[ωB97X-D3(BJ)] gaseous ZrCl(NH2)3⁻, doublet, anion of: triamidochlorozirconium (remark: the ion is at best metastable): q_Hirshfeld(Zr) = 0.34 e, q_Hirshfeld(Cl) = -0.43 e, algebraically smallest sum of Hirshfeld atomic charges over one amido ligand = -0.31 e, highest charge on a coordinated NH₂ group from Hirshfeld population analysis = -0.30 e, integrated spin density on the Zr atom (Hirshfeld partitioning) = 0.87, integrated spin density on the Cl atom (Hirshfeld partitioning) = 0.04
[DD-RSH-CAM] zinc-blende BP (F-43m), Sb on B's site: charge-state transition level (+2/+1) referenced to the VBM = 1.07 eV, charge-state transition level (+2/+1) under the CBM = 0.89 eV, charge-state transition level (+1/0) referenced to the VBM = 1.48 eV, charge-state transition level (+1/0) under the CBM = 0.47 eV
[HISS] an O vacancy with 2 Al in place of 2 Hf beside it near the interface of amorphous HfO2 on amorphous InGaZn4O7, 0.2 Å into the amorphous HfO2 from interface 1 (remark: one site in one model; the defect moves or rebonds away from this site; a lower structure may be missing; includes a wider rearrangement of the stack; a hybrid's energy for a metal is a doubtful reference; not checked against measurements): passivation reaction energy (negative if exothermic) exchanging atoms with fcc Al and hcp Hf (Fermi level at mid-gap of amorphous InGaZn4O7) = 8.61 eV
[B3LYP-D4/C-PCM] second transition state in the aqueous cleavage of the Ge-Si bond of GeH-Si at a corner of a ten-atom cage cut from silicon and capped with H, as on a (111) face, with Si elsewhere (a cluster model of SiGe) by water, 3 further explicit waters, in pure water, direct path with no adduct; at this point: H transfer: internuclear distance of the scissile Ge–Si bond to the leaving group = 4.207 Å, magnitude of the imaginary frequency ν‡ = 387 cm⁻¹
[RPBE//rev-vdW-DF2] monoclinic CuAl (111) (No. 12), outer planes as cut: Al2/Cu/AlCu/Cu at depths of 0.0/0.8/1.1/1.4 Å, axes: 12.1 × 4.1 × 6.9 Å (remark: not checked against measurements): work function Φ = 4.28 eV
[optB88-vdW//r2SCAN+rVV10] bare Mo(110) surface, reaction MoO2Cl2 → MoO2Cl* + Cl* at a full inhibitor layer of N,N-dimethylaniline (bound by PhNMe2 → C8H10N* + ½ H2; 2.0 per nm²), less one molecule per cell,, slab cell with a surface area of 1.54 nm² (remark: not checked against measurements; a lower path may exist; its electronic state is in doubt; the top may be a constrained point on the way into the layer): saddle-point energy relative to the isolated reactants = -0.93 eV
[ωB97X-D3(BJ)] gaseous Al(OH)3⁺, doublet, cation of: trihydroxoaluminium: zero-point energy correction = 1.068 eV, harmonic frequency of the softest vibrational mode = 176 cm⁻¹, highest harmonic frequency = 3992 cm⁻¹
[r2SCAN meta-GGA] amorphous In-Ga-Zn oxide (In:Ga:Zn = 2:1:1), O atom (bonded to 4 In; 2.61 Å from the defect) at an O vacancy holding two H (charge 0; as two H on metals; the missing O was bonded to 3 In and 1 Zn; nearest metals In at 2.0 Å, In at 2.2 Å, In at 2.3 Å, Zn at 3.1 Å and Ga at 3.6 Å) (remark: such values missed their lab check; a learned potential made the glass; the sign means little, as η is near 1): ¹⁷O quadrupole coupling C_Q (eQV_zz/h) = 3.46 MHz, electric field gradient asymmetry parameter = 0.90
[detailed balance with unit sticking on optB88-vdW//rev-vdW-DF2] CH2CCCCH2 adsorbed on Sc/Si-terminated ScSi(010) (axes c < a < b) (remark: the same calculation in rev-vdW-DF2 missed its lab check on binding energies): log10(kd/s⁻¹) for desorption at 200 °C = -18.2, log10(kd/s⁻¹) for desorption at 300 °C = -11.9, log10(kd/s⁻¹) for desorption at 400 °C = -7.5
[r2SCAN+rVV10] initially bare Ni(111), after adsorbing 14.4 Cl per nm², removal of one surface atom as Ni(g), 0.62 nm² cell (remark: not checked against measurements; a rebuilt layer, which a real surface needn't reach; an upper bound; its electronic state is in doubt): energy of removal at the most favourable site found, using surface ligands where any are needed = 5.10 eV
[r2SCAN meta-GGA] S on the Si site at the Si-terminated CoSi₂(111)/Si-terminated 3C-SiC(111) coincidence interface, site of lowest segregation energy, one solute atom per 1.10 nm², near-coincidence match of 9:13 surface cells, in-plane rotation 13.9°, misfit accommodated by straining SiC 1.5% and 1.5% (remark: an idealized interface, with no sites tried inside the SiC): minimum S-Co distance from the solute = 2.19 Å, minimum S-Si distance from the solute = 2.25 Å, Bader charge of the S solute = -1.00 e, Voronoi polyhedral volume of the S solute atom = 14.6 Å^3
[optB88-vdW//r2SCAN+rVV10] amorphous Si₃N₄ with 4.3×10¹⁴ cm⁻² NH₂ and 4.3×10¹⁴ cm⁻² NH, reaction C5H7O2* + H* → Hacac at a full inhibitor layer of acetylacetone (enol) (bound by Hacac + NH2* → C5H7O2* + NH3; 3.4 per nm²), slab cell with a surface area of 1.16 nm² (remark: r2SCAN+rVV10 missed its lab check on layers' densities and losses; a higher saddle may lie on the way; from a constrained structure, not a true saddle; its edge-sharing tetrahedra may be unusually reactive; one patch of a glass that a learned potential made; the slab has a lower form): activation barrier = 3.76 eV
[transition-state theory on ωB97M-V//PBE0-D3(BJ)] gas-phase reaction Te(NEt2)2 + NH3 → Te(NH2)(NEt2) + HNEt2 (remark: not checked against measurements; the barrier from the reactants' complex may be much higher): log10 of the rate per molecule in s⁻¹ at a co-reactant partial pressure of 100 Pa and 200 °C = -6.6, log10 of the rate per molecule in s⁻¹ at a co-reactant partial pressure of 100 Pa and 300 °C = -5.1, log10 of the rate per molecule in s⁻¹ at a co-reactant partial pressure of 100 Pa and 400 °C = -4.0
[HSE06 hybrid DFT] Te on S's site in free-standing monolayer 1T-HfS2 (remark: depends on the cell's size; one charge is never the lowest in HSE06 (negative U); such values missed their lab check): charge-state transition level (+1/0) referenced to the VBM = 0.16 eV, charge-state transition level (+1/0) under the CBM = 2.02 eV, (+1/0) charge transition level relative to the vacuum level = -6.89 eV
[RPBE//r2SCAN+rVV10] otherwise hydrogen-terminated Si(001) 2x1 surface, reaction SiH2Cl2(g) → SiHCl2* + H* (dissociative adsorption; SiHCl2 goes to the Ge atom and H to the Si atom) at the two atoms of one dimer (bare Si and bare Ge), lateral cell area of 2.36 nm² (remark: not checked against measurements): reactant adsorption energy (negative if bound) = 0.15 eV, reaction energy relative to the separated reactants = -1.37 eV
[optB88-vdW//rev-vdW-DF2] SiF₃CH₃ on Si-terminated tetragonal WSi₂(112) (remark: the same calculation in rev-vdW-DF2 missed its lab check on binding energies): harmonic-oscillator adsorption free energy at 10 Pa, 200 °C = 0.76 eV, harmonic-oscillator adsorption free energy at 10 Pa, 300 °C = 0.98 eV, harmonic-oscillator adsorption free energy at 10 Pa, 400 °C = 1.20 eV